{"compound": "CaCF6", "space_group": "Fm-3m, No. 225", "system": "ISPIN = 1", "method": "r2SCAN0", "computed energy gap [eV]": 9.93}